First-principles data

## gas-phase silylation WH2Cp2 + SiHCl3 → WH(SiCl3)Cp2 + H2
PW6B95-D3(BJ)//ωB97X-D3(BJ) results
remark: not checked against measurements
enthalpy of the singlet transition state relative to the separated reactants at 298 K: 140.9 kJ mol⁻¹

## vapor-phase ligand metathesis of Al(CH3)2Cl with SiCl(CH3)3 giving Al(CH3)Cl2 and Si(CH3)4
r²SCAN-D4//ωB97X-D3(BJ) results
remark: not checked against measurements
enthalpy of the singlet transition state relative to the separated reactants at 298 K: 77.9 kJ mol⁻¹

## the gas-phase abstraction WF6 + GeH3 → WF5 + GeH3F
PW6B95-D3(BJ)//ωB97X-D3(BJ) results
remark: the same calculation in ωB97M-V missed its lab check on activation energies; strong spin-orbit coupling is left out
enthalpic barrier at 298 K from infinitely separated reactants along the doublet reaction path: -10.7 kJ mol⁻¹

## vapor-phase ligand metathesis of ZrH2Cl2 with SiH4 giving ZrH3Cl and SiH3Cl
ωB97M-V//ωB97X-D3(BJ) results
remark: not checked against measurements; the saddle lies below the separated products
enthalpy of the singlet transition state relative to the separated reactants at 298 K: 100.3 kJ mol⁻¹

## gas-phase formation of TaH2Br3 and HBr from TaHBr4 and H2 by protonolysis
PW6B95-D3(BJ)//ωB97X-D3(BJ) results
remark: the same calculation in ωB97M-V missed its lab check on activation energies; the saddle lies below the separated products
enthalpy of the singlet transition state relative to the separated reactants at 298 K: 132.1 kJ mol⁻¹

## bimolecular gas-phase addition [Nb((CH3)3CN)(N(CH3)2)3] + Si2H6 → [Nb(SiH3NC(CH3)3)(N(CH3)2)3(SiH3)]
r²SCAN-D4//ωB97X-D3(BJ) results
remark: not checked against measurements
enthalpy of the singlet transition state relative to the separated reactants at 298 K: 71.1 kJ mol⁻¹

## vapor-phase ligand metathesis of TaF5 with GeH4 giving TaHF4 and GeH3F
CCSD(T)//ωB97X-D3(BJ) results
remark: not checked against measurements; the saddle lies below the separated products; its basis overbinds saddles with such heavy atoms, so the barrier is probably too low
enthalpy of the singlet transition state relative to the separated reactants at 298 K: 95.7 kJ mol⁻¹

## the gas-phase protolysis SiH2Cl2 + HBr → SiH2BrCl + HCl
PBE0-D3(BJ)//ωB97X-D3(BJ) results
remark: the same calculation in ωB97M-V missed its lab check on activation energies
enthalpy of the singlet transition state relative to the separated reactants at 298 K: 126.3 kJ mol⁻¹

## the gas-phase oxidative addition Ir(hfac)(CO)2 + CH3CH2I → Ir(C2H5)(hfac)I(CO)2, hfac: hexafluoroacetylacetonate
ωB97M-V//ωB97X-D3(BJ) results
remark: this method missed its lab check on activation energies; backside and radical paths weren't searched
enthalpy of the singlet transition state relative to the separated reactants at 298 K: 145.2 kJ mol⁻¹

## gas-phase formation of Si(CH3)2(OCH3)2 and CH4 from Si(CH3)3(OCH3) and CH3OH by protonolysis
r²SCAN-D4//ωB97X-D3(BJ) results
remark: the same calculation in ωB97M-V missed its lab check on activation energies
enthalpy of the singlet transition state relative to the separated reactants at 298 K: 149.6 kJ mol⁻¹

## the gas-phase abstraction BCl3 + GeH3 → BCl2 + GeH3Cl
r²SCAN-D4//ωB97X-D3(BJ) results
remark: the same calculation in ωB97M-V missed its lab check on activation energies; the saddle lies below the separated products
enthalpic barrier at 298 K from infinitely separated reactants along the doublet reaction path: 73.9 kJ mol⁻¹

## the gas-phase protolysis Ga(C2H5)I2 + HI → GaI3 + C2H6
r²SCAN-D4//ωB97X-D3(BJ) results
remark: the same calculation in ωB97M-V missed its lab check on activation energies
enthalpy of the singlet transition state relative to the separated reactants at 298 K: 29.0 kJ mol⁻¹

## vapor-phase ligand metathesis of AlH(CH3)Cl with SiH4 giving AlH2Cl and SiH3CH3
r²SCAN-D4//ωB97X-D3(BJ) results
remark: not checked against measurements
enthalpy of the singlet transition state relative to the separated reactants at 298 K: 85.3 kJ mol⁻¹

## the gas-phase protolysis SiCl(CH3)3 + HBr → SiBr(CH3)3 + HCl
ωB97M-V//ωB97X-D3(BJ) results
remark: this method missed its lab check on activation energies
enthalpy of the singlet transition state relative to the separated reactants at 298 K: 144.7 kJ mol⁻¹

## gas-phase reaction Zn(C2H5)2 → ZnH(C2H5) + C2H4
r²SCAN+rVV10//PBE0-D3(BJ) results
remark: the same calculation in ωB97M-V missed its lab check on main-group barriers
transition-state enthalpy relative to reactants at 298 K, one step: 168.4 kJ mol⁻¹

## reaction of RuOF4 with SiHCl3 to form RuO(SiCl3)F3 and HF in the gas phase
ωB97M-V//ωB97X-D3(BJ) results
remark: not checked against measurements
enthalpy of the singlet transition state relative to the separated reactants at 298 K: 142.4 kJ mol⁻¹

## gas-phase reaction of NiCl2 with CH3C(O)OH giving Ni(CH3C(O)O)Cl and HCl
r²SCAN-D4//ωB97X-D3(BJ) results
remark: the same calculation in ωB97M-V missed its lab check on activation energies; the saddle lies below the separated products
Δ‡H at 298 K (triplet PES, referenced to separated reactants): -47.6 kJ mol⁻¹

## protolytic cleavage of a ligand from RhCl3 by (CH3)3CNH2 yielding Rh((CH3)3CNH)Cl2 and HCl in the gas phase
ωB97M-V//ωB97X-D3(BJ) results
remark: this method missed its lab check on activation energies; a ground state's spin is unsure
Δ‡H at 298 K (triplet PES, referenced to separated reactants): -3.6 kJ mol⁻¹

## gas-phase abstraction Pt(MeCp)(CH3)3 + O → Pt(MeCp)(CH2)(CH3)2 + OH
ωB97M-V//ωB97X-D3(BJ) results
remark: this method missed its lab check on activation energies
Δ‡H at 298 K (triplet PES, referenced to separated reactants): -3.6 kJ mol⁻¹

## the gas-phase abstraction Pt(CH3)2(cod) + O → Pt(cyclo[CH2CH2CHCHCH2CHCHCH])(CH3)2 + OH, cod: 1,5-cyclooctadiene
r²SCAN-D4//ωB97X-D3(BJ) results
remark: the same calculation in ωB97M-V missed its lab check on activation energies
Δ‡H at 298 K (triplet PES, referenced to separated reactants): -84.2 kJ mol⁻¹

## abstraction reaction Sn(CH3)4 + H → Sn(CH2)(CH3)3 + H2 in the gas phase
ωB97M-V//ωB97X-D3(BJ) results
remark: this method missed its lab check on activation energies
enthalpic barrier at 298 K from infinitely separated reactants along the doublet reaction path: 39.1 kJ mol⁻¹

## the gas-phase abstraction Al(CH3)2Cl + F → Al(CH2)(CH3)Cl + HF
r²SCAN-D4//ωB97X-D3(BJ) results
remark: the same calculation in ωB97M-V missed its lab check on activation energies; the saddle lies below the separated products
enthalpic barrier at 298 K from infinitely separated reactants along the doublet reaction path: -207.7 kJ mol⁻¹

## the gas-phase oxidative addition IrCl(CO)3 + CH4 → IrH(CH3)Cl(CO)3
ωB97M-V//ωB97X-D3(BJ) results
remark: this method missed its lab check on activation energies
enthalpy of the singlet transition state relative to the separated reactants at 298 K: 138.5 kJ mol⁻¹

## gas-phase formation of TaCl3I2 and HCl from TaCl4I and HI by protonolysis
r²SCAN-D4//ωB97X-D3(BJ) results
remark: the same calculation in ωB97M-V missed its lab check on activation energies
enthalpy of the singlet transition state relative to the separated reactants at 298 K: 16.0 kJ mol⁻¹